DFT results

At the PBEsol level, Al_Ga (site 2 of 3) in monoclinic ScFe6Ga6 (C2/m, no. 12) (1 in every 12 substituted) (remark: doubtful: it relaxed to a cell whose proportions differ from the given one's by over 8%) shows a substitution energy E_sub of -0.19 eV. According to MS1, B substituting for Ga (site 1 of 2) in In2GaSb3 (P3m1) (1 in 8) (remark: doubtful: it includes the strain energy of another functional's geometry) has a substitution energy E_sub of 2.38 eV. According to HSE06, O_B in orthorhombic chromium tetraboride (Immm, no. 71) (1 in every 24 substituted) (remark: doubtful: it includes the strain energy of another functional's geometry) has a substitution energy E_sub of 1.91 eV. At the r2SCAN+rVV10 level, As_Al (12-fold site) in ε-Fe5Al8 (1 in every 16 substituted) (remark: doubtful: it includes the strain energy of another functional's geometry) shows a substitution energy E_sub of 0.96 eV. At the r²SCAN level, Cl substituting for P in MnFe4B2P (Fmmm) (1 in 4) (remark: doubtful) shows a substitution energy E_sub of 3.75 eV. At the r²SCAN level, As_O (2-fold site) in monoclinic InSeO3F (P21/m, no. 11) (1 in every 12 substituted) shows a substitution energy E_sub of 4.67 eV. According to optPBE-vdW, Te_Se in tetragonal Pd5HgSe (P4/mmm, no. 123) (1 in every 4 substituted) (remark: doubtful: it includes the strain energy of another functional's geometry) has a substitution energy E_sub of -0.22 eV. According to r²SCAN, Be_Cr in chromium gallium carbide MAX phase (1 in every 16 substituted) (remark: doubtful) has a substitution energy E_sub of -1.55 eV. At the r2SCAN+SOC level, Sn_In (site 2 of 5) in trigonal In5AlAs4Sb2 (P3m1, no. 156) (1 in every 15 substituted) (remark: doubtful: it includes the strain energy of another functional's geometry) shows a substitution energy E_sub of 1.12 eV. According to PBEsol, Ag_Cu in cubic Pt7Cu (Fm-3m, no. 225) (1 in every 4 substituted) has a substitution energy E_sub of 0.47 eV. According to HSE06, Ga_Sn (site 2 of 2) in tetragonal CaPd12Sn3 (P4/mmm, no. 123) (1 in every 6 substituted) has a substitution energy E_sub of 0.37 eV. At the PBEsol level, Ti_Sc (9-fold site) in orthorhombic Sc5Si2Sb (Fmmm, no. 69) (1 in every 20 substituted) shows a substitution energy E_sub of 0.37 eV. At the SevenNet-l3i5 (machine-learned potential) level, S_O in cubic Cs2KIrO6 (Fm-3m, no. 225) (1 in every 24 substituted) shows a substitution energy E_sub of 0.70 eV. At the OFR2 level, Ir_Pt in niggliite (PtSn) (1 in every 16 substituted) (remark: doubtful: it includes the strain energy of another functional's geometry) shows a substitution energy E_sub of 0.54 eV. At the PBEsol level, Cd_In in hexagonal Ti4InN2S (P-6m2, no. 187) (1 in every 4 substituted) shows a substitution energy E_sub of 0.24 eV. According to PBEsol, Ga_Al (11-fold site) in monoclinic CrPt2Al4 (C2/m, no. 12) (1 in every 24 substituted) has a substitution energy E_sub of 0.50 eV. At the PBEsol level, Au substituting for Y in Y2C3N6 (P-1) (1 in 6) shows a substitution energy E_sub of 9.38 eV. According to PET-OMat-S (machine-learned potential), C substituting for Si (next to 8 Mo and 2 Si) in Mo5Si3 (C2/c) (1 in 12) has a substitution energy E_sub of 2.82 eV. According to r²SCAN, P_C (next to 3 Ta and 3 V) in monoclinic Ta3V2C5 (C2/m, no. 12) (1 in every 15 substituted) has a substitution energy E_sub of 1.11 eV. At the mBEEF level, a vanadium substitutional on Ag in chalcopyrite silver gallium sulfide (I-42d, no. 122) (1 in every 8 substituted) (remark: doubtful: it includes the strain energy of another functional's geometry) shows a substitution energy E_sub of 0.29 eV. According to HSE06, Al substituting for B in CuBSSe (I212121) (1 in 10) (remark: doubtful: it includes the strain energy of another functional's geometry) has a substitution energy E_sub of -1.74 eV. According to PBEsol, Sc substituting for Y in YInGeS4 (P21) (1 in 4) has a substitution energy E_sub of 0.79 eV. At the r²SCAN level, Si_C (site 3 of 3) in rhombohedral TaNbW2C3 (R3m, no. 160) (1 in every 12 substituted) shows a substitution energy E_sub of 3.14 eV. At the LDA level, Au_Pt (next to 12 Pt) in cubic Pt7Pd (Fm-3m, no. 225) (1 in every 28 substituted) (remark: doubtful: it includes the strain energy of another functional's geometry) shows a substitution energy E_sub of 0.48 eV.